Calculated properties

- calcium silver indium selenide (Ca2AgInSe4) (space group No. 121): PET-OMAD-S (machine-learned potential) mean atomic volume 30.7 Å3/atom
- copper cadmium aluminum sulfide (CuCdAlS3) (space group No. 8), +1% biaxial strain in the (001) plane: HSE06 hybrid DFT calculated smallest direct gap 1.928 eV, elastic strain energy 1.228 meV/atom, half-trace of the in-plane stress tensor (compression negative) 0.939 GPa
- Li2NaZnF6 (space group I4/m): HSE06 hybrid DFT (remark: doubtful: the average over energy may be far from the value at the Fermi level itself, and can even change the other way) DOS near E_F (about ±0.2 eV) 0.495 states/eV per atom
- lanthanum yttrium palladium oxide (LaY3Pd4O10) (space group No. 6), -1.2% biaxial strain in the (001) plane: DFT (PBEsol) elastic strain energy 2.875 meV/atom, half-trace of the in-plane stress tensor (compression negative) -3.089 GPa
- silver thallium iodide (AgTlI2) (space group No. 140), at 3 GPa: MS2 calculated bandgap energy 1.35 eV
- In-Cu compound InCu (space group No. 194): r2SCAN meta-GGA lattice parameter a 4.193 angstrom, c-axis length 4.889 angstrom, volumetric mass density 7.957 g/cm3, average nearest-neighbor distance ⟨d_NN⟩ 2.578 angstrom, d_min(Cu–first shell) 2.445 angstrom, largest Cu–ligand distance in the first coordination shell 2.712 angstrom
- Cd3Mg2Se3Te2 (space group No. 160): DFT (PBEsol) (remark: without LO-TO splitting) highest optical phonon frequency at Γ 309 cm-1
- CdP4Sb4Zn3 (space group No. 1): DFT (PBEsol) ΔH_f 0.01 eV per atom
- Ru5Ga (space group Cmmm): r2SCAN meta-GGA mean atomic volume 13.7 Å3/atom
- Al4As3BN2 (space group No. 119): rVV10 mean atomic volume 15.9 Å3/atom
- AsAu3S4 (space group No. 31): r²SCAN-L mean atomic volume 25.5 Å3/atom
- ordered YSn0.75Ge0.25 (space group No. 8): r2SCAN meta-GGA DOS near E_F (about ±0.4 eV) 0.500 states/eV per atom, highest zone-center phonon frequency of the computed cell 190.2 cm-1, mixing energy relative to YSn and YGe in the Cmcm structure 25.48 meV/atom
- Ag-Cu-Al compound Ag3CuAl4 (space group No. 123), on the lattice of Ru3CuAl4: r2SCAN meta-GGA calculated bandgap energy 0.00 eV
- KRbRuO2Cl4 (space group I-4m2): MACE-MPA-0 (machine-learned potential) ΔH_f -1.30 eV per atom
- zirconium niobium arsenide (ZrNbAs) (space group No. 139): DFT (PBEsol) DOS near E_F (about ±0.2 eV) 0.538 states/eV per atom
- Nb-Fe compound Nb5Fe (space group No. 65): HSE06 hybrid DFT mean atomic volume 16.5 Å3/atom